CsCl-type BeRh was studied in r²SCAN, where its heat of formation equals -0.63 eV atom⁻¹.

Within r²SCAN+rVV10, Sr2Rb4Sb2O [#139] is found to have a heat of formation of -1.15 eV atom⁻¹.